Computed values

r2SCAN molecular dynamics predicts that the recoil ejection of SiBr from the surface of clean Si(100)-p(2×2) buckled-dimer surface after addition of 3.4 HBr per nm² (19.03 eV of recoil energy imparted along the outward normal to the entire SiBr moiety, attached via 3 Si–Si bonds with its Si lying 2.07 Å beneath the topmost atom, 1.18 nm² simulation cell, 0 K, single run) has a rise of the SiBr (at 9.03 fs) of 0.52 Å, a rise of the SiBr (at 18.41 fs) of 1.04 Å, a rise of the SiBr (at 28.05 fs) of 1.53 Å, a rise of the SiBr (at 38.02 fs) of 2.02 Å, a rise of the SiBr (at 50.14 fs) of 2.57 Å and a rise of the SiBr (at 61 fs) of 3.05 Å.